First-principles data

rutile WO2 [P42/mnm] (-3% biaxial strain in the (110) plane, other dimensions held) was studied in GGA-PBEsol, where its mean NN distance equals 1.926 Å, its shortest O–neighbor distance in the first coordination shell equals 1.899 Å and its longest center-to-vertex distance in the O coordination polyhedron equals 2.021 Å.

Sn3HfS7Se [No. 156] (lattice fixed to that of TiSn3S7Se) was studied in PBE+D3(BJ), where its mean NN distance equals 2.567 Å and its average Hf-site bond length (6 nearest neighbors) equals 2.591 Å.

A sheet of SnP5 was studied in GGA-PBEsol, where its mean NN distance equals 2.326 Å, its thickness t measured between outermost atomic centres equals 9.525 Å, its a-axis length equals 3.132 Å, its b equals 9.261 Å and its mean first-shell distance at the P site equals 2.537 Å.

CdZn7S6Te2 [P3m1] (+1.5% biaxial strain in the (11-20) plane, other dimensions held) was studied in GGA-PBEsol, where its mean NN distance equals 2.389 Å, its shortest Zn–neighbor distance in the first coordination shell equals 2.325 Å and its longest center-to-vertex distance in the Zn coordination polyhedron equals 2.655 Å.

Mo4SSeTe6 [No. 156] ((10-10) plane strained biaxially by +3%, remaining dimensions unchanged) was studied in rev-vdW-DF2, where its mean NN distance equals 2.653 Å, its shortest Mo–neighbor distance in the first coordination shell equals 2.467 Å and its longest center-to-vertex distance in the Mo coordination polyhedron equals 2.753 Å.

Within GGA-PBE, LaAgTi2O6 [P4/mmm] (+3.6% biaxial strain in the (001) plane, other dimensions held) is found to have a mean NN distance of 2.148 Å, a shortest Ag–neighbor distance in the first coordination shell of 2.851 Å and a longest center-to-vertex distance in the Ag coordination polyhedron of 2.950 Å.

Within GGA-PBEsol, a two-dimensional crystal of MgI2 (magnesium diiodide) (in-plane uniaxial ε = -1.6%, ⊥ shortest lattice translation) is found to have a mean NN distance of 2.888 Å, a thickness t measured between outermost atomic centres of 3.354 Å, a shortest I–neighbor distance in the first coordination shell of 2.888 Å, a longest center-to-vertex distance in the I coordination polyhedron of 2.910 Å and a resulting in-plane strain in the transverse direction of 0.454 %.

Within PBE+D3(BJ), ReTiSSe3 [No. 156] (lattice fixed to that of NbReSSe3) is found to have a mean NN distance of 2.486 Å and an average Ti-site bond length (6 nearest neighbors) of 2.534 Å.